First-principles data

1. ScSbTe3 (Cc, No. 9): DFT (PBE) directionally averaged hole effective mass (harmonic mean) 0.471 m0
2. Al6AsP2Sb3 (Cm, No. 8), [001] axis strained uniaxially by +1.6%: DFT (PBE) directionally averaged hole effective mass (harmonic mean) 0.204 m0, energy difference ΔE with respect to the unstrained lattice 1.975 meV/atom, axial stress under uniaxial loading (tensile positive) 1.519 GPa